We ran DFT (r2SCAN) on Hf3C2O in C2/m and found that its smallest interatomic separation is 2.204 angstrom.
When KFeAgF6 in C2 is calculated with hybrid DFT (HSE06), the smallest interatomic separation is 1.869 angstrom.